[HSE06 hybrid DFT] gold indium tin antimonide (AuIn2Sn2Sb) in R-3m, #166, (11-20) facet, slab thickness = 5.4 Å: computed band gap = 0.00 eV
[DFT-LDA] intermetallic Zr4Ag3 in I4/mmm, #139, (100) facet, slab thickness = 8.4 Å: computed band gap = 0.00 eV
[HSE06 hybrid DFT] TiPt2 in Immm, (010) surface, 5.7 Å film: computed band gap = 0.00 eV
[HSE06 hybrid DFT] Y3CTe in Cmcm, #63, (110) facet, slab thickness = 14.6 Å: computed band gap = 0.00 eV
[evGW0@r2SCAN] Hf2S3Se in Pm, sheet, 1 layer: computed band gap = 2.67 eV
[DFT (PBEsol)] yttrium manganese vanadium silicide (YMnVSi2) in I-4m2, #119, (100) facet, slab thickness = 3.8 Å (remark: doubtful): computed band gap = 0.00 eV
[HISS] zirconium niobium carbide (ZrNb3C3) in R3m, #160, (11-20) facet, slab thickness = 4.7 Å: computed band gap = 0.00 eV
[DFT (PBEsol)] intermetallic Mg3Au2In in P4/mmm, #123, (101) facet, slab thickness = 9.4 Å: computed band gap = 0.00 eV